tetragonal Ti₅Mg₄ in #139 by DFT-r2SCAN → density of electronic states g(E) within roughly 0.2 eV on either side of the Fermi level 0.739 states/eV per atom, spin polarization ratio near the Fermi energy -10.57 %, largest atomic spin magnetic moment 1.075 Bohr magnetons
Bi3S4 in R-3m by vdW-DF3-opt2 → density of electronic states g(E) within roughly 0.2 eV on either side of the Fermi level 0.354 states/eV per atom